RPBE//rev-vdW-DF2 predicts that the reaction Hf(N(CH3)2)2Cp(NH)* + H* → Hf(N(CH3)2)Cp(NH)* + HN(CH3)2* on Hf/N-terminated HfN(100) (remark: this method puts whole depositions too far uphill) has a ΔrE for separately adsorbed species of 0.00 eV.
DFT (PBEsol) predicts that the band of the B-O stretch of O bonded to B and Si (mixed with the B-O stretch of O bonded to B and Hf; one mode per cell) at the reacting site after the step B-O-H* + HfCl4 → B-O-HfCl3* + HCl (earlier: BCl3 binds at O-H and loses Cl as HCl, then H2O replaces the grafted group's Cl with OH, releasing HCl (twice)) on hydroxylated (101) face of α-cristobalite SiO2 with 4.9 OH nm⁻² present as single silanols (1.6 nm² surface cell) (remark: the product may have lower forms) has an average bond length for the stretching mode of 1.351 Å.
r2SCAN ΔSCF on r2SCAN+rVV10 geometries gives a surface Hf atom (bonded to 5 O and F, and to 2 F of the adsorbate; 1.4 Å below the adsorbate-free surface's top heavy atom) beside reacted F2 (split into 2 × F (on Hf)) on fluorinated monoclinic HfO2(001), with 7.6 bridging F per nm² (coverage 0.95 per nm²) (remark: its lab check passed, but had no case like this; one of several forms of this termination; the surface is metastable, as it has a lower form; other products may be lower; less sure for a transition metal in a compound) a Hf 4f7/2 BE shift from the substrate signal of 0.19 eV, an initial-state component of the Hf 4f7/2 binding energy shift with respect to the substrate line of -0.08 eV and a final-state contribution to the Hf 4f7/2 core-level shift relative to the substrate peak of 0.27 eV.
r2SCAN+rVV10 gives a single Co adatom on Cu(111) with Pd in a quarter of its top layer (remark: this method missed its lab check on metal adatoms; the added element's arrangement is assumed) an Eb of the adatom relative to the free atom (negative = bound) of -3.106 eV.
BEEF-vdW on rev-vdW-DF2 geometries predicts that an ordered monolayer of the carboxylic acid C12H24O3 (R-COOH → RCOO* + H*, R = 11-hydroxyundecyl, H* on a surface anion) on bare monoclinic ZrO2(-111) substrate (remark: not checked against measurements; a small difference, which magnifies errors) has a ΔE per added molecule (2.25 → 4.51 molecules/nm², ΔE < 0 favorable) of -1.8 eV.
LAK on r2SCAN geometries predicts that an O atom (bonded to 2 In and 2 Zn; 3.31 Å from the defect) at an O vacancy holding one H (charge -1; as H on metal; the missing O was bonded to 4 In; nearest metals In at 1.9 Å, In at 2.0 Å, In at 2.3 Å, In at 2.9 Å and Zn at 3.7 Å) in amorphous In-Zn oxide (In:Zn = 5:1) (remark: such values missed their lab check; a learned potential made the glass; it may ionize in a larger cell; metals trap two of the electrons, and in HSE06 such forms are almost never as stable as charge +1) has a NQCC C_Q for ¹⁷O of -3.04 MHz.
LAK on r2SCAN geometries gives an O atom (bonded to 3 Ga at 1.83 to 1.98 Å) (the lower in coupling of 2 such) in Ga2O3 in the amorphous phase (defect-free, melt-quenched sample 8) (remark: such values missed their lab check; a learned potential made the glass) a NQCC C_Q for ¹⁷O of 3.99 MHz.
RPBE ΔSCF on r2SCAN+rVV10 geometries gives a Ru atom (bonded to 4 C, and to 2 Ru and 2 Al of the surface) of intact adsorbed (benzene)(1,3-cyclohexadiene)ruthenium on pristine RuAl (110) facet (areal coverage of 1.00 per square nanometer) (remark: not checked against measurements; partly dissociated, with a bond stretched by over 18%; at best metastable, as a reacted form is lower; less sure for a transition metal in a compound) a core-level Ru 3d5/2 binding-energy shift (relative to Ru bonded to 10 C in gaseous Ru(C6H6)(chd), after adding the adsorbate-free surface's work function) of -1.26 eV.
HSE06 ΔSCF on r2SCAN geometries predicts that an O atom (neighbours Ga at 1.81 Å (which has 4 O), Zn at 1.87 Å (3 O), Zn at 1.93 Å (4 O); 3.08 Å from the defect) at an O vacancy (charge +2; the missing O was bonded to 3 Ga; nearest metals Ga at 1.8 Å, Ga at 2.2 Å, Ga at 2.5 Å, Zn at 2.9 Å and Zn at 3.8 Å) in amorphous gallium zinc oxide with an atomic Ga:Zn ratio of 1:1 (remark: not checked against measurements; a learned potential made the glass; includes a lasting rearrangement of the glass; without the cell's charged background, about 0.2 eV higher per unit of positive charge) has an O 1s BE shift vs. mean O BE of the defect-free film of -0.03 eV.
harmonic transition-state theory on r2SCAN+rVV10//rev-vdW-DF2 predicts that the reaction HF* + O* → OH* + F* on Ir(100) (remark: the same calculation in rev-vdW-DF2 missed its lab check on barriers; a lower minimum than the products' lies just after the saddle; no saddle was found on the path) has a log10(k_rev/s⁻¹) at 300 °C, per site at unit coverages of 8.5.
r2SCAN ΔSCF on r2SCAN+rVV10 geometries gives a surface Ta atom (bonded to 5 N, and to O of the adsorbate; 0.6 Å below the adsorbate-free surface's top heavy atom) beside intact adsorbed AlMe2(OiPr) on bare cubic TaN(100), distorted (coverage 0.65 per nm²) (remark: its lab check passed, but had no case like this; the thin slab distorts; the surface is metastable, as it has a lower form; the slab is probably too thin, so it may be 0.4 eV off; its calibration, in a metal, may not carry over) a Ta 4f7/2 binding energy (referenced to the Fermi level, calibrated to one measured line) of 24.01 eV.
HSE06-D3(BJ)//r2SCAN+rVV10 with a ωB97M-V cluster correction gives the etch step (*Ge)(*GeH)2GeH + HF(g) + H2O(g) → (*GeH)2GeHF + *GeH + H2O(g) (HF breaking the Ge-Ge back bond, with H2O as the proton's relay) on H-terminated Ge(110) (one H per surface Ge atom) (cell area 1.36 nm²) (remark: r2SCAN+rVV10 missed its lab check on barriers) an E(TS) − E(adsorbed reactants) of 1.86 eV, a transition-state energy relative to the separated reactants of 1.24 eV, a reverse barrier from the adsorbed products of 1.06 eV and a ΔE_overall (maximum of later-state minus earlier-state energy, incl. desorption) of 1.86 eV.
r2SCAN+rVV10//rev-vdW-DF2 gives the reaction ScCp2Cl* → Sc(cyclo[CCHCHCHCH])CpCl* + H* on Al/Sc-terminated Al3Sc(111) precovered with 6.9 CH3 per nm² (supercell area of 2.03 nm²) (remark: the same calculation in rev-vdW-DF2 missed its lab check on clean surfaces' barriers; the barrier may be far too high, as the path may not begin at the reactant's lowest pose; the surface itself rearranges; the layer rearranges into a higher form than its reference, and a lower one may exist) an Ea from the adsorbed reactant of 1.91 eV and a TS energy vs. gas-phase reactant of 1.07 eV.
HSE06 (relaxed in HSE06) gives interstitial H in amorphous Al-Sn-Zn oxide (Al:Sn:Zn = 1:2:4) (Fermi level at the conduction band minimum, against ½H2) (remark: a learned potential made the glass; not checked against measurements; some of its traps are shallow in r2SCAN, and may ionise in a larger cell) a root-mean-square deviation of the formation energy from its site average, charge -1 of 0.40 eV.
hybrid DFT (HSE06) predicts that Au on Si's site next to Ge on Si's site in diamond cubic Si [Fd-3m] (charge +1, spin 1, about Cs symmetry, nucleus: Si with 4 Si at 2.35 to 2.36 Å, 5.87 Å from the atom with the most spin) (remark: the ground state is unsure; the isotropic part lacks core polarization) has an isotropic hyperfine constant a(²⁹Si) of -6.80 MHz and a ²⁹Si anisotropic hyperfine parameter b (with A∥ = a + 2b) of -1.88 MHz.
r2SCAN+rVV10 gives the removal of one surface atom as MoBr2(g) on initially bare Mo(211), after adsorbing 16.5 Br per nm² (0.97 nm² cell) (remark: not checked against measurements; a rebuilt layer, which a real surface needn't reach; an upper bound) an energy cost of removal at the easiest site found, with any ligands abstracted from the surface of 3.80 eV.